Calculated properties

When Ag at the coincidence interface of Ru(0001) with N-terminated WC-type TaN(0001) (one solute atom per 1.01 nm², matched at 16:13 surface cells, rotated by 13.9°, TaN strained by 2.2% and 2.2%) is calculated with DFT-PBEsol (remark: not checked against measurements; an idealized interface, with no sites tried inside the TaN), the energy change on moving the solute from a substitutional site in bulk Ru to the most stable segregation site is -0.89 eV.

When V_O defect in the interface region of a-La₂O₃ on a-HfO₂ (0.5 Å into the amorphous HfO2 from interface 1, total charge +1, reaction: H in the O vacancy → the vacancy + H on a nearby anion) is calculated with DFT-r2SCAN (remark: one path at one site in one model; the end is hardly a minimum; only H's modes are counted, with one too many at the saddle; not checked against measurements), the zero-point energy contribution to the forward reaction barrier for hydrogen (¹H) is 0.083 eV, the zero-point correction to the forward migration or reaction barrier for ²H is 0.058 eV, the ZPE correction to the reverse activation energy (H) is -0.011 eV, the ZPVE correction to the reverse reaction barrier with D is -0.008 eV, the ΔZPE of reaction for H is 0.093 eV and the reaction-energy shift from zero-point motion for ²H is 0.066 eV.

When thermal ALD of HfSi on Si-terminated HfSi(210) (axes b < c < a) from Hf(CH3)2Cp2, then Si2H6 (doses: 10 Pa for 2 s then 100 Pa for 10 s, with 5 s purges) is calculated with a mean-field microkinetic model on optB88-vdW//rev-vdW-DF2 (worse than guessing on published processes) (remark: this model missed its lab check; the model has no sink for the precursor's carbon, so any that stays limits growth; no growth of HfSi, with solid SiC favoured; that may be false, as this functional puts deposition too far uphill), the net growth per cycle of hafnium at a deposition temperature of 100 °C is 0.00 atoms/nm², the net growth per cycle of silicon at a deposition temperature of 100 °C is 0.00 atoms/nm², the net growth per cycle of hafnium at a deposition temperature of 200 °C is 0.00 atoms/nm², the net growth per cycle of silicon at a deposition temperature of 200 °C is 0.00 atoms/nm², the net growth per cycle of hafnium at a deposition temperature of 300 °C is 0.00 atoms/nm² and the net growth per cycle of silicon at a deposition temperature of 300 °C is 0.00 atoms/nm².

When an O atom (bonded to 4 Zn at 1.91 to 2.09 Å) in In-Zn-O in the amorphous phase (In:Zn at. ratio 1:5) (undefected host, quenched structure no. 3) is calculated with r2SCAN with semicore states (remark: such values missed their lab check; a learned potential made the glass), the C_Q(¹⁷O) is 2.65 MHz.

When bond cleavage in CH₃OH* to yield CH₂OH* and H* on Ir(211) with an acetylacetonate adlayer of 1.6 ligands nm⁻² (1.82 nm² cell, acac: acetylacetonate) is calculated with rev-vdW-DF2 (remark: the layer has a lower arrangement that the search missed; the layer rearranges into a higher form than its reference, and a lower one may exist; the search may have missed a lower arrangement of the layer), the C-H separation at the saddle point for the dissociating bond is 1.39 Å, the abs(ν_imag) at the TS, rigid slab is 741 cm-1, the Bader charge on the adsorbate in the transition state (net) is 0.09 e and the E_ZPE(TS) − E_ZPE(IS) is -0.15 eV.

When a shorted capacitor of polar (Pca21) Hf0.5Zr0.5O2 (001) between Ir(001) electrodes (8 cation planes thick, ordered alloy, fcc Ir strained to fit the film, abrupt single-domain model, polarization counted from cubic fluorite) is calculated with RPBE on r2SCAN+rVV10 geometries (remark: the same calculation in HSE06 missed its lab check; the electrode is strained by up to 7.4%; an electrode reconstructed), the Schottky barrier for electrons ΦBn (P away from the contact) is 1.91 eV, the electron barrier height for polarization directed toward the interface is 2.71 eV, the hole injection barrier at the electrode from which the polarization points away is 2.24 eV and the p-type SBH (polarization into the interface) is 1.44 eV.

When a Ga atom (neighbours O at 1.80, 1.80, 1.81 and 1.97 Å; nearest metal In at 3.00 Å; 2.84 Å from the defect) at an O vacancy (charge +2; the missing O was bonded to 1 In and 2 Ga; nearest metals Ga at 2.0 Å, In at 2.6 Å, Zn at 2.8 Å, Ga at 2.8 Å and Ga at 3.2 Å) in amorphous InGaZnO4 of low density (5.24 g/cm³) is calculated with r2SCAN ΔSCF (remark: not checked against measurements; a learned potential made the glass; includes a lasting rearrangement of the glass; without the cell's charged background, about 0.2 eV higher per unit of positive charge), the gallium 2p core-level binding energy minus its mean value in the film without defects is -0.35 eV.

When a short-circuited W(110)/wurtzite ZnO(0001)/W(110) capacitor (single domain, 8 cation planes thick, bcc W strained to the film's lattice) is calculated with PBEsol on r2SCAN+rVV10 geometries (remark: the same calculation in HSE06 missed its lab check; an interface reacted; sensitive to the k-mesh; a band edge is near the Fermi level in r2SCAN+rVV10, so carriers may spill into the film), the Schottky barrier for electrons ΦBn (P away from the contact) is -0.94 eV, the electron barrier height for polarization directed toward the interface is -0.77 eV, the hole injection barrier at the electrode from which the polarization points away is 1.64 eV and the p-type SBH (polarization into the interface) is 1.47 eV.